Simulation summary

[DFT (r2SCAN)] In3AsO7 (C222_1), (110) facet: surface energy σ = 1.30 J/m^2
[DFT (r2SCAN)] GdNi2Sn (Fm-3m), (110) facet: surface energy σ = 0.95 J/m^2
[DFT (r2SCAN)] Mg2PtCu3 (R-3m), (21-31) facet: surface energy σ = 1.48 J/m^2
[DFT (r2SCAN)] Ba6Au3Sb (P21/m), (10-2) surface: surface energy σ = 0.40 J/m^2
[DFT (r2SCAN)] Pd4GeAs3 (Pm), (101) facet: surface energy σ = 0.74 J/m^2
[r2SCAN+rVV10] Ruddlesden-Popper Ba2PbO4 (I4/mmm), (110) facet: surface energy σ = 0.93 J/m^2
[r2SCAN+rVV10] Sc4ZrN4 (I4/m), (310) facet: surface energy σ = 1.69 J/m^2
[DFT (r2SCAN)] ScPd7Si2 (I4/mmm), (112) facet: surface energy σ = 1.70 J/m^2
[DFT (r2SCAN)] NdGa3(BO3)4 (R32), (31-42) facet: surface energy σ = 1.24 J/m^2
[r2SCAN+rVV10] ZnMn3Te4 (P-43m), (111) surface (remark: may be polar): surface energy σ = 0.59 J/m^2
[DFT (r2SCAN)] pyrochlore Cd2Ta2O7, (110) facet: surface energy σ = 1.56 J/m^2
[r2SCAN+rVV10] Y2Zr3Si4 (P4_12_12), (111) facet: surface energy σ = 2.02 J/m^2
[DFT (r2SCAN)] ZrTa5C5 (C2/m), (010) facet: surface energy σ = 1.86 J/m^2
[DFT (r2SCAN)] MgPt6Al8 (R-3), (11-20) facet: surface energy σ = 1.53 J/m^2
[DFT (r2SCAN)] HoCr4Al8 (I4/mmm), (111) surface: surface energy σ = 1.66 J/m^2
[DFT (r2SCAN)] Ni5B2 (C2/c), (311) facet, nonmagnetic calculation: surface energy σ = 2.53 J/m^2